Calculated properties

formula; case; theory; effective coordination number of Cr; mean bond length of Cr [Å]; effective coordination number of Zr; mean bond length of Zr [Å]; effective coordination number of O; mean bond length of O [Å]
Cr-substituted Pbca ZrO2 (antipolar orthorhombic), Cr/(all cations) = 6.25%, compensating O vacancy site fraction = 1.56%; fully relaxed Zr30Cr2O63 supercell, one special quasi-random structure; r2SCAN+rVV10; 5.8; 2.027; 6.7; 2.143; 3.4; 2.134